Simulation summary

A sheet of MoTe2 was studied in RPBE, where its theoretical energy gap equals 1.02 eV. Ba3Ti2SnO9 (#35) (+1.2% strain applied along the [010] axis) was studied in PBE, where its theoretical E_g^dir equals 2.475 eV. Within PBEsol, tetragonal LaOF (#129) is found to have a lowest q = 0 optical phonon frequency ν_opt (minus sign if imaginary) of -47.45 cm⁻¹, a one-third of the trace of the high-frequency dielectric tensor of 3.733, a directionally averaged long-wavelength refractive index of 1.932 and a linear birefringence (e-ray index minus o-ray index) of -0.097. MnFeCoNi5 (#25) (biaxially strained by +3.6% in the (001) plane, cell otherwise fixed) was studied in PBE, where its net magnetic moment μ equals 1.36 Bohr magnetons per atom. Within r2SCAN, Cd2ZnSe3 (I-4m2) (+2% biaxial strain in the (001) plane) is found to have a reciprocal of the direction-averaged inverse hole effective mass of 0.251 mₑ, an energy relative to the unstrained structure of 3.254 meV/atom and an average in-plane stress (σ_xx + σ_yy)/2 (tensile > 0) of 0.983 GPa. monoclinic NaOH (+3% strain along the [010] axis, no transverse cell relaxation) was studied in HSE06, where its theoretical energy gap equals 4.73 eV. Within LDA, Sn2HfGeSi2N8 (Pm) is found to have a unit cell dimension a of 8.156 Å, a cell length b of 3.150 Å, a lattice parameter c of 8.216 Å, a volumetric mass density of 5.845 g cm⁻³, an avg. NN distance r_NN of 1.828 Å and a conventional unit cell angle β of 117.9 deg. Within PBEsol, SnSi3O8 (Pmmm) is found to have an electron effective mass m* of 0.35 mₑ.